First-principles data

crystal	space group	system	theory	remark	result
titanite-type CaGe2O5	C2/c, No. 15	ε_biax = +2% in the (001) plane	r²SCAN	-	distance from calcium to the furthest atom in its first coordination sphere 2.492 angstrom; strain perpendicular to the (001) plane -1.249 %
AgGeP	R3m	on the lattice of AgSiP	HSE06	-	calculated E_g (direct) 1.771 eV
AuTaF6	P42/mcm	-	vdW-DF	doubtful: it includes the strain energy of another functional's geometry	ΔE_f -2.77 eV atom⁻¹
La3MgO	Pm-3m, No. 221	-	SCAN	-	volume 26.5 Å³ per atom